| formula | system | theory | remark | mean optical dielectric constant |
|---|---|---|---|---|
| monoclinic (P21/c) Hf₀.₅Zr₀.₅O₂ where La and Si occupy 12.5% and 6.25% of the cation sites and compensating vacancies occupy 3.12% of the O sites | stress-free, one quasi-random Hf13Zr13La4Si2O62 cell | r2SCAN+rVV10 | not checked against measurements | 4.53 |
| Hf₀.₅Zr₀.₅O₂, tetragonal, S.G. P42/nmc, 6.25% of cation sites occupied by Ge | clamped to the polar phase's (111) plane at -3% biaxial strain, in its own lowest orientation, one quasi-random Hf15Zr15Ge2O64 cell | DFT-PBEsol | not checked against measurements; the tetragonal cell is distorted, and is tetragonal only on average | 5.14 |
| monoclinic (P21/c) ZrO2 with Mo on 6.25% of the cation sites and compensating vacancies on 3.12% of the cation sites | stress-free, one quasi-random Zr29Mo2O64 cell | DFT-PBEsol | not checked against measurements | 5.50 |
| t-phase ZrO₂ (space group P42/nmc) with 12.5 cation% In and 12.5 cation% Ta | stress-free, one quasi-random Zr24In4Ta4O64 cell | r2SCAN+rVV10 | not checked against measurements | 5.04 |